{"compound": "orthorhombic CoNi2Si6", "space_group": "No. 71", "system": "+0.75% isotropic strain within the (001) plane", "method": "DFT-PBEsol", "longest Si bond length in the first coordination shell [Å]": 2.331, "out-of-plane strain ε⊥ for the (001) orientation [%]": -0.525}
{"compound": "cubic ScPdZnAl", "space_group": "No. 216", "method": "MACE-MPA-0 (machine-learned potential)", "remark": "without LO-TO splitting", "top zone-centre optical mode [cm^-1]": 244}